Computed values

hexagonal La2O3, vacancy-Ge pair (V_O–Ge_La), charge 0, spin 1/2, on the O site with 4 La at a mean 2.39 Å, about Cs symmetry, nucleus: La with 7 O at 2.40 to 2.74 Å, 5.59 Å from the atom with the most spin by r2SCAN on HSE06 geometries (remark: this charge is never the stable one; the isotropic part lacks core polarization) => ¹³⁹La isotropic hyperfine coupling constant 11.9 MHz, anisotropic ¹³⁹La hyperfine coupling constant b (A∥ = a + 2b) 1.20 MHz
In on Al's site near the interface of amorphous Al2O3 on amorphous In3GaZn2O8, 2.3 Å into the amorphous Al2O3 from interface 1, at a site bonded to 4 O by HISS (remark: one site in one model; shallow levels aren't counted) => stable charge state across the a-In3GaZn2O8 band gap 0.00 e